First-principles data

Crystal; Space group; System; Functional; Remark; Result
Σ13 (111) twist grain boundary in fcc Al; -; -; DFT (PBEsol); the same calculation in r2SCAN missed its lab check; grain boundary energy 0.246 J/m²
B-niobium(V) oxide; C2/c; interstitial Cu atom (Cu_i); r²SCAN with HSE06 band edges; a lower state may be missing; lowest stable charge 0.00 e